{"formula": "Mn2RhSe4", "sg": "No. 8", "xc": "r²SCAN", "avg. Bader charge (Mn) [e]": 1.16, "avg. Bader charge (Rh) [e]": 0.36, "avg. Bader charge (Se) [e]": -0.67}
{"formula": "Hf3Zr6N", "sg": "No. 36", "xc": "r²SCAN", "avg. Bader charge (Hf) [e]": -0.22, "avg. Bader charge (Zr) [e]": 0.44, "avg. Bader charge (N) [e]": -1.97}
{"formula": "CsH2BrF8", "sg": "No. 12", "xc": "r²SCAN", "avg. Bader charge (Cs) [e]": 0.96, "avg. Bader charge (H) [e]": 0.75, "avg. Bader charge (Br) [e]": 2.41, "avg. Bader charge (F) [e]": -0.61}
{"formula": "VCrCoIr", "sg": "No. 47", "xc": "r²SCAN", "avg. Bader charge (V) [e]": 1.12, "avg. Bader charge (Cr) [e]": 0.74, "avg. Bader charge (Co) [e]": -0.32, "avg. Bader charge (Ir) [e]": -1.55}
{"formula": "Er2Au2Sn", "sg": "No. 136", "xc": "r²SCAN", "avg. Bader charge (Er) [e]": 1.68, "avg. Bader charge (Au) [e]": -1.47, "avg. Bader charge (Sn) [e]": -0.43}
{"formula": "Mg3Ga2Sn2", "sg": "C2/m", "xc": "r²SCAN", "avg. Bader charge (Mg) [e]": 1.53, "avg. Bader charge (Ga) [e]": -0.69, "avg. Bader charge (Sn) [e]": -1.60}
{"formula": "BaAg4Te3", "sg": "P4/mmm", "xc": "r2SCAN+rVV10", "avg. Bader charge (Ag) [e]": 0.17, "avg. Bader charge (Ba) [e]": 1.40, "avg. Bader charge (Te) [e]": -0.70}
{"formula": "Zr6Pd5Au", "sg": "C2/m", "xc": "r²SCAN", "avg. Bader charge (Zr) [e]": 1.38, "avg. Bader charge (Pd) [e]": -1.35, "avg. Bader charge (Au) [e]": -1.57}
{"formula": "CaIr2Ga9", "sg": "No. 191", "xc": "r²SCAN", "avg. Bader charge (Ca) [e]": 1.44, "avg. Bader charge (Ir) [e]": -1.42, "avg. Bader charge (Ga) [e]": 0.16}
{"formula": "Rb3La3NpSe8", "sg": "No. 166", "xc": "r2SCAN+rVV10", "avg. Bader charge (Rb) [e]": 0.80, "avg. Bader charge (La) [e]": 1.86, "avg. Bader charge (Np) [e]": 1.93, "avg. Bader charge (Se) [e]": -1.24}
{"formula": "BaCu(PO4)F", "sg": "No. 19", "xc": "r²SCAN", "avg. Bader charge (Ba) [e]": 1.71, "avg. Bader charge (Cu) [e]": 1.29, "avg. Bader charge (P) [e]": 3.86, "avg. Bader charge (O) [e]": -1.52, "avg. Bader charge (F) [e]": -0.79}
{"formula": "Ba2Ir12Si7", "sg": "No. 174", "xc": "r²SCAN", "avg. Bader charge (Ba) [e]": 1.19, "avg. Bader charge (Ir) [e]": -0.94, "avg. Bader charge (Si) [e]": 1.26}